Simulation summary

| Crystal | System | Functional | Remark | Net Ru growth per cycle (200 °C) [atoms/nm²] | Net Ru growth per cycle (300 °C) [atoms/nm²] | Net Ru growth per cycle (400 °C) [atoms/nm²] |
|---|---|---|---|---|---|---|
| thermal ALD of ruthenium on (0001)-oriented ruthenium by sequential exposure to Ru(dmpd)2 and H₂ | doses: 10 Pa for 2 s then 100 Pa for 10 s, with 5 s purges, dmpd: 2,4-dimethylpentadienyl | a mean-field microkinetic model on rev-vdW-DF2 (worse than guessing on published processes) | this model missed its lab check; the model has no sink for the precursor's carbon, so any that stays limits growth; self-limited growth, with solid C favoured | 0.23 | 0.50 | 0.63 |